Computed values

DFT (PBE) run on MoPt, (100) film, about 9 Å thick ({0001} on the underlying hexagonal axes), with Fe for the outermost Mo finished: net magnetic moment = 0.75 μB/atom
revPBE run on L12 Fe3Ge, (111) slab, film thickness 6.2 Å finished: net magnetic moment = 1.68 μB/atom
DFT (PBE) run on CoTi, (110)-cut slab, about 8 Å thick, with gallium in place of the outermost titanium finished: net magnetic moment = 0.25 μB/atom
DFT (PBE) run on FePtNi2 (Pmmm), (110) surface, 8.5 Å film finished: net magnetic moment = 1.16 μB/atom
DFT (PBEsol) run on L12 Pd3Fe (Pm-3m), (111) surface, 6.6 Å film finished: net magnetic moment = 1.04 μB/atom
DFT (PBE) run on BeFeNi2 (P4/mmm, No. 123), (110) slab, film thickness 5.4 Å finished: net magnetic moment = 0.90 μB/atom
DFT (PBE) run on B2 NiMn, (110) slab, film thickness 4.1 Å finished: net magnetic moment = 2.22 μB/atom
rev-vdW-DF2 run on Cr2F3Cl3 (R3, No. 146) finished: net magnetic moment = 0.75 μB/atom
DFT (PBEsol) run on ordered MnP0.5As0.5 (Pmc2_1, No. 26) finished: net magnetic moment = 0.74 μB/atom
r2SCAN meta-GGA run on Fe3Al, (110)-cut slab, about 8 Å thick, with ruthenium in place of the outermost iron finished: net magnetic moment = 1.27 μB/atom
RPBE run on TiFeS2 (P-3m1, No. 164) (remark: doubtful) finished: net magnetic moment = 0.58 μB/atom
DFT (PBEsol) run on FePdSn2Pb2 (C2, No. 5) finished: net magnetic moment = 0.32 μB/atom
r2SCAN meta-GGA run on VSnSe4 (P2/m, No. 10), 2D sheet, 2 layers thick (remark: doubtful) finished: net magnetic moment = 0.16 μB/atom
DFT (PBEsol) run on VTiO4 (Cmmm, No. 65) finished: net magnetic moment = 0.17 μB/atom
DFT (PBEsol) run on CoZn (P-6m2, No. 187), (11-20) slab, film thickness 5.1 Å finished: net magnetic moment = 0.71 μB/atom
optB88-vdW run on CoPdGe (P4/nmm, No. 129) finished: net magnetic moment = 0.14 μB/atom
DFT (PBEsol) run on FeCo2Ni3 (C2/m), (100) surface, 6.0 Å film finished: net magnetic moment = 1.36 μB/atom
WC run on MoNi, (001) film, about 11 Å thick ({001} on the underlying tetragonal axes), with Mn for the outermost Mo finished: net magnetic moment = 1.09 μB/atom
DFT (PBEsol) run on CoPt3Ni2 (P4/mmm, No. 123), (110) slab, film thickness 5.7 Å (remark: doubtful) finished: net magnetic moment = 0.72 μB/atom
r2SCAN meta-GGA run on antiperovskite Co3InN finished: net magnetic moment = 0.66 μB/atom
r2SCAN meta-GGA run on Na2CuO2 (Immm), (010) surface, 9.1 Å film finished: net magnetic moment = 0.20 μB/atom
DFT (PBEsol) run on fcc Ni, (001) slab, film thickness 5.2 Å finished: net magnetic moment = 0.74 μB/atom
DFT (PBEsol) run on half-Heusler MnPtSb, (110) slab, film thickness 11.0 Å finished: net magnetic moment = 1.37 μB/atom
HSE06 hybrid DFT run on CsCrS2 (R-3m), (11-20) surface, 3.7 Å film finished: net magnetic moment = 0.75 μB/atom